We ran PBEsol ΔSCF on r²SCAN+rVV10 geometries on a surface O atom (bonded to H, Zn and Ga; donating an H bond to Br; 0.5 Å below the adsorbate-free surface's top heavy atom) beside reacted HBr (split into Br (on Ga) and H (on O)) on amorphous InGaZnO4 with 6.9 OH per nm² (coverage 0.86 per nm²) (remark: its lab check passed, but had no case like this; one small patch, and a learned potential made the glass; the surface is metastable, as it has a lower form; other products may be lower) and found that its core-level O 1s binding energy (from the vacuum level of the adsorbate-free surface, calibrated to one measured line) is 536.54 eV and its core-level O 1s binding-energy shift (relative to the substrate's own line) is 1.90 eV.